crystal	system	method	remark	result
a-Al<sub>2</sub>O<sub>3</sub> slab with 7.2 surface OH per nm²	reaction [C6H5S]* + MoCl5 → Cl* + [C6H5S]MoCl4 at a full inhibitor layer of benzenethiol (bound by PhSH + OH* → C6H5S* + H2O; 2.7 per nm²), surface cell area 1.11 nm², p = 10 Pa	transition-state theory on r2SCAN+rVV10	not checked against measurements; a higher saddle may lie on the way; a lower path may exist; from a constrained structure, not a true saddle; in the adsorbed product the ligand only bridges to the surface; one patch of a glass that a learned potential made; the slab has a lower form; the top may be a constrained point on the way into the layer; with estimated vibrations	log₁₀ of the net reaction rate per surface site (s⁻¹) at 250 °C, side reactions ignored 4.0; log₁₀ of the net reaction rate per surface site (s⁻¹) at 400 °C, side reactions ignored 3.4; log₁₀ of the net reaction rate per surface site (s⁻¹) at 550 °C, side reactions ignored 2.8
dried amorphous SiO<sub>2</sub> surface exposing strained Si sites (free OH density 1.4 nm⁻²)	reaction Mo(CO)6 → MoC6O6* (in which the surface's Si-O bond parts), surface cell area 1.45 nm², p = 10 Pa	transition-state theory on r2SCAN+rVV10	this method missed its lab check on sticking probabilities; one patch of a glass that a learned potential made; the product can fall back, so it assumes a further step that takes 1 s; the slab has a lower form; with estimated vibrations	log₁₀ of the net reaction rate per surface site (s⁻¹) at 150 °C, side reactions ignored -9.7; log₁₀ of the net reaction rate per surface site (s⁻¹) at 250 °C, side reactions ignored -9.9; log₁₀ of the net reaction rate per surface site (s⁻¹) at 350 °C, side reactions ignored -10.4; log₁₀ of the net reaction rate per surface site (s⁻¹) at 450 °C, side reactions ignored -10.7
bare (110) face of tungsten	reaction WCl5 → WCl4* + Cl* at a full inhibitor layer of (dimethylamino)trimethylsilane (bound by SiMe3(NMe2) → SiC5H14N* + ½ H2; 2.0 per nm²), surface cell area 1.48 nm², p = 10 Pa	transition-state theory on optB88-vdW//r2SCAN+rVV10	not checked against measurements; from a constrained structure, not a true saddle; other bonds change too; the inhibitors move aside, over an unknown barrier; the product can fall back, so it assumes a further step that takes 1 s; with estimated vibrations	log₁₀ of the net reaction rate per surface site (s⁻¹) at 250 °C, side reactions ignored -0.8; log₁₀ of the net reaction rate per surface site (s⁻¹) at 400 °C, side reactions ignored -0.7; log₁₀ of the net reaction rate per surface site (s⁻¹) at 550 °C, side reactions ignored -0.5
bare Cu(111)	reaction [C6H13S]* + Ru(EtCp)2 → EtCp* + [C6H13S]Ru(EtCp) (Ru(EtCp)2 = bis(ethylcyclopentadienyl)ruthenium) at a full inhibitor layer of hexanethiol (bound by HexSH → C6H13S* + ½ H2; 6.1 per nm²), less one molecule per cell,, 1.48 nm² cell, gas at 10 Pa	transition-state theory on rev-vdW-DF2//r2SCAN+rVV10	not checked against measurements; a lower path may exist; an inhibitor lifts off the surface, over an unknown barrier; from a constrained structure, not a true saddle; the final products' energy is unknown; with estimated vibrations	log₁₀ of the net reaction rate per surface site (s⁻¹) at 150 °C, side reactions ignored -69.3; log₁₀ of the net reaction rate per surface site (s⁻¹) at 250 °C, side reactions ignored -56.2; log₁₀ of the net reaction rate per surface site (s⁻¹) at 350 °C, side reactions ignored -47.2
a-Si<sub>3</sub>N<sub>4</sub> with an areal density of 4.3 per nm² for NH<sub>2</sub> and 4.3 per nm² for NH	reaction N-H* + HfCp(NMe2)3 → N-Hf(C5H5)(NMe2)2* + HNMe2 (HfCp(NMe2)3 = (cyclopentadienyl)tris(dimethylamido)hafnium) at a full inhibitor layer of CF3COOH (bound by CF3COOH + NH2* → C2O2F3* + NH3; 3.4 per nm²), surface cell area 1.16 nm², p = 10 Pa	transition-state theory on ωB97M-V//r2SCAN+rVV10	not checked against measurements; from a constrained structure, not a true saddle; its edge-sharing tetrahedra may be unusually reactive; one patch of a glass that a learned potential made; the slab has a lower form; with estimated vibrations	log₁₀ of the net reaction rate per surface site (s⁻¹) at 150 °C, side reactions ignored -22.3; log₁₀ of the net reaction rate per surface site (s⁻¹) at 250 °C, side reactions ignored -18.8; log₁₀ of the net reaction rate per surface site (s⁻¹) at 350 °C, side reactions ignored -16.5
OH-terminated a-MoO<sub>3</sub> (4.1 OH/nm²) as a model for molybdenum native oxide	reaction C4H9S* → C4H8 + SH* at a full inhibitor layer of butanethiol (bound by BuSH + OH* → C4H9S* + H2O; 4.1 per nm²), in-plane cell area 1.46 nm²	transition-state theory on r2SCAN+rVV10	this method missed its lab check on layers' densities and losses; its electronic state is in doubt; may be too low, as electrons probably enter the slab's coarsely sampled conduction band; one patch of a glass that a learned potential made; the loss may only thin the layer	log₁₀ of the net reaction rate per surface site (s⁻¹) at 150 °C, side reactions ignored -9.5; log₁₀ of the net reaction rate per surface site (s⁻¹) at 250 °C, side reactions ignored -5.1; log₁₀ of the net reaction rate per surface site (s⁻¹) at 350 °C, side reactions ignored -2.0; log₁₀ of the net reaction rate per surface site (s⁻¹) at 450 °C, side reactions ignored 0.1
bare (0001) face of ruthenium	reaction [C2H3O2]* + Ru(EtCp)2 → EtCp* + [C2H3O2]Ru(EtCp)* (Ru(EtCp)2 = bis(ethylcyclopentadienyl)ruthenium) at a full inhibitor layer of acetic acid (bound by AcOH → C2H3O2* + ½ H2; 7.6 per nm²), surface cell area 1.57 nm², p = 10 Pa	transition-state theory on r2SCAN+rVV10	not checked against measurements; from a constrained structure, not a true saddle; the final products' energy is unknown; with estimated vibrations	log₁₀ of the net reaction rate per surface site (s⁻¹) at 150 °C, side reactions ignored -90.7; log₁₀ of the net reaction rate per surface site (s⁻¹) at 250 °C, side reactions ignored -73.7; log₁₀ of the net reaction rate per surface site (s⁻¹) at 350 °C, side reactions ignored -62.0
TiN(100) (clean surface)	reaction [C6H6N]* + MoCl5 → Cl* + [C6H6N]MoCl4 at a full inhibitor layer of aniline (bound by aniline → C6H6N* + ½ H2; 4.5 per nm²), surface cell area 1.78 nm², p = 10 Pa	transition-state theory on optB88-vdW//r2SCAN+rVV10	not checked against measurements; from a constrained structure, not a true saddle; in the adsorbed product the ligand only bridges to the surface; its electronic state is in doubt; other bonds change too; the adsorbed precursor is ionized, so this holds only at about one per cell; the top may be a constrained point on the way into the layer; with estimated vibrations	log₁₀ of the net reaction rate per surface site (s⁻¹) at 250 °C, side reactions ignored -9.8; log₁₀ of the net reaction rate per surface site (s⁻¹) at 400 °C, side reactions ignored -8.1; log₁₀ of the net reaction rate per surface site (s⁻¹) at 550 °C, side reactions ignored -6.9
a-HfO<sub>2</sub> slab with 6.7 surface OH per nm²	reaction Ru(tmm)(CO)3 → Ru(tmm)(CO)2* + CO (Ru(tmm)(CO)3 = tricarbonyl(trimethylenemethane)ruthenium) at a full inhibitor layer of acetic acid (bound by AcOH + OH* → C2H3O2* + H2O; 6.7 per nm²), less one molecule per cell,, surface cell area 1.19 nm², p = 10 Pa	transition-state theory on optB88-vdW//r2SCAN+rVV10	not checked against measurements; a surface atom is drawn up, over an unknown barrier; from a constrained structure, not a true saddle; one patch of a glass that a learned potential made; the final products' energy is unknown; with estimated vibrations	log₁₀ of the net reaction rate per surface site (s⁻¹) at 150 °C, side reactions ignored -47.9; log₁₀ of the net reaction rate per surface site (s⁻¹) at 250 °C, side reactions ignored -38.8; log₁₀ of the net reaction rate per surface site (s⁻¹) at 350 °C, side reactions ignored -32.7
bare Mo(110)	reaction Mo(NMe2)4 → C8H23MoN4* + H* (by C-H scission; Mo(NMe2)4 = tetrakis(dimethylamido)molybdenum), 1.12 nm² cell, gas at 10 Pa	transition-state theory on r2SCAN+rVV10	this method missed its lab check on sticking probabilities; other bonds change too; the adsorbed molecule has a nearly broken bond; with estimated vibrations	log₁₀ of the net reaction rate per surface site (s⁻¹) at 150 °C, side reactions ignored 4.2; log₁₀ of the net reaction rate per surface site (s⁻¹) at 250 °C, side reactions ignored 4.1; log₁₀ of the net reaction rate per surface site (s⁻¹) at 350 °C, side reactions ignored 4.1; log₁₀ of the net reaction rate per surface site (s⁻¹) at 450 °C, side reactions ignored 4.1
disordered RuO<sub>2</sub> layer on Ru(0001), with 3.8 OH per nm² (a model of ruthenium's native oxide)	reaction Hf(NMe2)4 → C8H23HfN4* + H* (by C-H scission; Hf(NMe2)4 = tetrakis(dimethylamido)hafnium), surface cell area 1.57 nm², p = 10 Pa	transition-state theory on r2SCAN+rVV10	this method missed its lab check on sticking probabilities; a structure isn't fully relaxed; includes a change of the surface's moments; includes a rearrangement of the surface; one patch of a glass that a learned potential made; other bonds change too; the product can fall back, so it assumes a further step that takes 1 s; with estimated vibrations	log₁₀ of the net reaction rate per surface site (s⁻¹) at 150 °C, side reactions ignored -2.6; log₁₀ of the net reaction rate per surface site (s⁻¹) at 250 °C, side reactions ignored -2.0; log₁₀ of the net reaction rate per surface site (s⁻¹) at 350 °C, side reactions ignored -1.6; log₁₀ of the net reaction rate per surface site (s⁻¹) at 450 °C, side reactions ignored -1.4
amorphous Ta2O5 with 4.7 OH per nm²	reaction Hf(NMe2)4 → HfC8H24N4(H2)* (in which the surface's O-H bond parts, with what it took from the surface in brackets; Hf(NMe2)4 = tetrakis(dimethylamido)hafnium), 1.27 nm² cell, gas at 10 Pa	transition-state theory on r2SCAN+rVV10	this method missed its lab check on sticking probabilities; no saddle was found; one patch of a glass that a learned potential made; the product can fall back, so it assumes a further step that takes 1 s; the slab has a lower form	log₁₀ of the net reaction rate per surface site (s⁻¹) at 150 °C, side reactions ignored 4.1; log₁₀ of the net reaction rate per surface site (s⁻¹) at 250 °C, side reactions ignored 4.1; log₁₀ of the net reaction rate per surface site (s⁻¹) at 350 °C, side reactions ignored 3.4; log₁₀ of the net reaction rate per surface site (s⁻¹) at 450 °C, side reactions ignored 0.3
amorphous TiO2 with 4.1 OH per nm²	reaction Ru(dmbd)(CO)3 → Ru(dmbd)(CO)2* + CO (Ru(dmbd)(CO)3 = tricarbonyl(2,3-dimethylbutadiene)ruthenium), 1.46 nm² cell, gas at 10 Pa	transition-state theory on r2SCAN+rVV10	this method missed its lab check on sticking probabilities; one patch of a glass that a learned potential made; with estimated vibrations	log₁₀ of the net reaction rate per surface site (s⁻¹) at 150 °C, side reactions ignored -11.0; log₁₀ of the net reaction rate per surface site (s⁻¹) at 250 °C, side reactions ignored -9.1; log₁₀ of the net reaction rate per surface site (s⁻¹) at 350 °C, side reactions ignored -7.8; log₁₀ of the net reaction rate per surface site (s⁻¹) at 450 °C, side reactions ignored -6.9